DFT results

Pt3Ru2 (R-3m, rhombohedral), Pd substitutional on Pt (PdPt) (next to 12 Pt), 1 in 21 by PET-OMAD-S (machine-learned potential) => substitution energy E_sub -0.12 eV
VNb2O6 (C2/m, monoclinic) by SevenNet-l3i5 (machine-learned potential) => B0 100 GPa
ZrTi3CrC5 (R3m), neutral C vacancy (site 1 of 5), 40-atom cell, from the pure elements by SOGGA (remark: doubtful: it includes the strain energy of another functional's geometry) => formation energy 0.75 eV
Mg4Sr (I4/m, tetragonal) by HSE06 (remark: doubtful: it includes the strain energy of another functional's geometry) => E_form 0.00 eV/atom
Cu2Ac2O5 (C2/m, monoclinic), (110) slab, 7.8 Å film by PBEsol => calculated band gap Eg 0.66 eV
AlRuBa2O6 (Fm-3m, cubic), neutral missing Ba atom (VBa), 30-atom cell by HSEsol (remark: not the ground state) => calculated largest gap near EF 0.407 eV, calculated energy of the lowest unoccupied state relative to the highest occupied state 0.000 eV, M_tot per cell 6.998 Bohr magnetons, largest single-site spin moment (m_max) 2.007 Bohr magnetons
PbLa2I2 (R-3m, rhombohedral), 2D sheet, 2 layers by HSE06+D3 => calculated band gap Eg 0.61 eV
Ni5Ir4 (I4/mmm, tetragonal), (110) slab, 22.0 Å film by r2SCAN => average nearest-neighbor distance ⟨dNN⟩ 2.555 angstrom, extent of the slab's atomic coordinates along the surface normal 20.08 angstrom, shortest interatomic distance 2.510 angstrom
Si4C (I4_1/amd, tetragonal) by r2SCAN => cell length a 3.522 angstrom, c-axis lattice parameter 25.41 angstrom, mass per unit volume 2.620 g/cm^3, average nearest-neighbor distance ⟨dNN⟩ 2.123 angstrom, shortest interatomic distance 2.026 angstrom
L12 Fe3Pt (Pm-3m), Zn substituting for Pt, 11.1% Zn by HSE06 (remark: doubtful: the cell isn't fully relaxed) => D(E) averaged from about 0.4 eV below to about 0.4 eV above EF 0.273 states/eV per atom, near-EF spin polarization -40.72 %, M_tot per cell 87.08 Bohr magnetons, largest single-site spin moment (m_max) 3.296 Bohr magnetons
Sc3Cu (Immm), (010) surface, 7.1 Å film by r²SCAN+D3(BJ) => calculated band gap Eg 0.00 eV
Ga2Mo3TiC2 (P3m1, trigonal) by r2SCAN => D(E) averaged from about 0.4 eV below to about 0.4 eV above EF 0.465 states/eV per atom